DFT results

With r2SCAN+rVV10, we obtain for TiO2 (anatase, 8 f.u.) with Al on 1 of the Ti sites and Cl on 1 of the O sites (most favorable arrangement found, P1 symmetry, no external stress) (remark: not checked against measurements) a calculated energy band gap of 2.6 eV. Calculations on Zn+Zr co-substituted AlN in the zinc blende structure (cation site fractions: Zn 16.7%, Zr 16.7%) (fully relaxed, single Al32Zn8Zr8N48 SQS) with HSE06 on r2SCAN+rVV10 geometries (remark: this method missed its lab check) yield a calculated energy band gap (counting any defect levels) of 3.0 eV. Calculations on Y-doped wurtzite GaN with Y on 16.7% of cation sites ((0001) film, -1% biaxial strain, Ga40Y8N48 SQS cell, homogeneous polarization switching via the h-BN-like structure) with HSE06 on r2SCAN+rVV10 geometries yield a calculated energy band gap (at the transition state) of 3.0 eV. Calculations on Cd-doped wurtzite ZnO with Cd on 25% of cation sites (fully relaxed, single Zn36Cd12O48 SQS) with DFT-LDA (remark: the same calculation in HSE06 missed its lab check) yield a calculated energy band gap (counting any defect levels) of 0.4 eV. Calculations on polar orthorhombic (Pca2_1) Hf0.5Zr0.5O2, Gd on 12.5% of cation sites, Ce on 6.25% of cation sites, compensating O vacancies on 3.12% of O sites (fully relaxed, single Hf13Zr13Gd4Ce2O62 SQS) with HSE06 on r2SCAN+rVV10 geometries (remark: not checked against measurements; the polar phase is strongly distorted; a more distorted form of the stress-free polar phase is lower; 4f levels left out) yield a calculated energy band gap (counting any defect levels) of 3.9 eV. Calculations on m-phase (P21/c) HfO2 containing 6.25 at.% Y on a cation basis and compensating V_O on 1.56% of the O sites, with Y successively filling adjacent cation planes parallel to (001) of the polar phase (Hf30Y2O63 supercell, zero stress) with hybrid DFT (HSE06) (remark: not checked against measurements) yield a calculated energy band gap (counting any defect levels) of 5.3 eV. Calculations on TiO2 in its rutile form ((100) film at +2% biaxial strain, space group Pnn2) with HSE06 on r2SCAN+rVV10 geometries (remark: not checked against measurements) yield a calculated energy band gap of 3.4 eV. With HSE06 on r2SCAN+rVV10 geometries, we obtain for a 6-layer stack of BN in Ab Bc Ca Ab Bc Ca stacking (site order: bottom to top, uppercase = anion) (remark: not checked against measurements) a calculated energy band gap of 5.2 eV. Calculations on a rutile TiO2/SnO2 (100) superlattice (repeated bilayer of 2 and 2 cation planes, free of stress, monoclinic space group Pc) with DD-PBE0 on r2SCAN+rVV10 geometries (remark: not checked against measurements) yield a calculated energy band gap of 3.8 eV. With r2SCAN+rVV10, we obtain for parallel-stacked bilayer GaS in the AbbA BccB configuration (site order: bottom to top, uppercase = anion) (remark: not checked against measurements) a calculated energy band gap of 2.4 eV. Calculations on a parallel bilayer of CdI2-type CaCl2 on InSe in AbbA BcA stacking (sites lettered from the bottom, anions in capitals, strained to a common lattice) with r2SCAN+rVV10 (remark: not checked against measurements) yield a calculated energy band gap of 2.0 eV. Calculations on polar orthorhombic ZrO2 (space group 29) with cation-site Ca at 3.12% and compensating O vacancies on 1.56% of the O sublattice ((001) film, +3% biaxial strain, Zr31CaO63 SQS cell, homogeneous polarization switching via Pbcm with O crossing the cation planes) with HSE06 on r2SCAN+rVV10 geometries yield a calculated energy band gap (at the transition state) of 4.3 eV.